Q: What does r2SCAN meta-GGA give for GaFe2Ti (Fm-3m) (-0.75% biaxial strain in the (001) plane) (remark: doubtful)?
A: The density is 7.172 g/cm^3, the nearest-neighbor distance averaged over all atoms is 2.591 Å, the shortest Ti–neighbor distance in the first coordination shell is 2.591 Å, the distance from Ti to its farthest first-shell neighbor is 2.591 Å and the out-of-plane strain normal to (001) is 8.102 %.